First-principles data

TaCoRuPt in No. 47, Ru-99 Mossbauer data
functional: r²SCAN
chemical isomer shift of Ru relative to ruthenium metal: -0.13 mm/s
nuclear quadrupole coupling constant of ruthenium: 0.45 mm/s
principal component of the electric field gradient at the ruthenium site: 5.86 ×10²¹ V/m²
Ru quadrupolar asymmetry parameter ηQ: 0.68

Sc5Ru3 in No. 193, Ru-99 Mossbauer data
functional: r²SCAN
chemical isomer shift of Ru relative to ruthenium metal: 0.15 mm/s
nuclear quadrupole coupling constant of ruthenium: -0.85 mm/s
principal component of the electric field gradient at the ruthenium site: -11.0 ×10²¹ V/m²
Ru quadrupolar asymmetry parameter ηQ: 0.06

SrRu2Ge2 in Fddd, 99Ru Mössbauer spectrum
functional: r²SCAN
chemical isomer shift of Ru relative to ruthenium metal: -0.39 mm/s
nuclear quadrupole coupling constant of ruthenium: 0.56 mm/s
principal component of the electric field gradient at the ruthenium site: 7.20 ×10²¹ V/m²
Ru quadrupolar asymmetry parameter ηQ: 0.16

Y2Co3Ru in P63/mmc, 99Ru Mössbauer spectrum
functional: r²SCAN
chemical isomer shift of Ru relative to ruthenium metal: 0.06 mm/s
nuclear quadrupole coupling constant of ruthenium: -0.52 mm/s
principal component of the electric field gradient at the ruthenium site: -6.77 ×10²¹ V/m²
Ru quadrupolar asymmetry parameter ηQ: 0.00

Y3RuIn in No. 69, Ru-99 Mossbauer data
functional: r²SCAN
chemical isomer shift of Ru relative to ruthenium metal: 0.11 mm/s
nuclear quadrupole coupling constant of ruthenium: -0.72 mm/s
principal component of the electric field gradient at the ruthenium site: -9.33 ×10²¹ V/m²
Ru quadrupolar asymmetry parameter ηQ: 0.70

MgRuSi in Fmmm, 99Ru Mössbauer spectrum
functional: r²SCAN
chemical isomer shift of Ru relative to ruthenium metal: -0.43 mm/s
nuclear quadrupole coupling constant of ruthenium: 0.33 mm/s
principal component of the electric field gradient at the ruthenium site: 4.27 ×10²¹ V/m²
Ru quadrupolar asymmetry parameter ηQ: 0.07

Zr2Nb2Ru in No. 139, Ru-99 Mossbauer data
functional: r²SCAN
chemical isomer shift of Ru relative to ruthenium metal: -0.07 mm/s
nuclear quadrupole coupling constant of ruthenium: -0.35 mm/s
principal component of the electric field gradient at the ruthenium site: -4.51 ×10²¹ V/m²
Ru quadrupolar asymmetry parameter ηQ: 0.00

ZrCrRuAl in No. 216, Ru-99 Mossbauer data
functional: r²SCAN
chemical isomer shift of Ru relative to ruthenium metal: -0.27 mm/s
nuclear quadrupole coupling constant of ruthenium: 0.00 mm/s